Crystal, Space group, System, Method, Remark, Result
AlN, -, "substitutional Ge impurity at the Al site adjacent to a substitutional Ti impurity at the Al site (Ge_Al–Ti_Al), charge +1, spin 1/2, about Cs symmetry, nucleus: Ge with 4 N at 1.86 to 1.89 Å, part of the defect, 3.24 Å from the atom with the most spin", DD-PBE0 on HSE06 geometries, -, nuclear quadrupole coupling constant C_Q of ⁷³Ge 10.1 MHz; Voronoi spin population of the atom 0.011 electrons
alpha-quartz GeO2, P3121, "Hf on Ge's site next to Hf on Ge's site, charge +1, spin 1/2, about C1 symmetry, nucleus: Ge with 4 O at 1.73 to 1.74 Å, 3.36 Å from the atom with the most spin", PBEsol on HSE06 geometries, "a lower, rearranged state exists; the sign means little, as η is near 1", nuclear quadrupole coupling constant C_Q of ⁷³Ge -14.9 MHz